Calculated properties

Calculations on Li₂CdGeO₄ [#121] with DFT-r2SCAN yield a calculated band gap of 2.87 eV.
With DFT-PBEsol, we obtain for nickel ditelluride [#205] (wavelength: 250, thickness: 10) a lowest of the three principal plasma energies of 3.06 eV, a middle principal plasma frequency normalised by the highest of 1, a bandwidth of hyperbolic dispersion of 0.00 eV and a reflectivity difference ΔR between polarisations at λ = 250 nm of 0 points.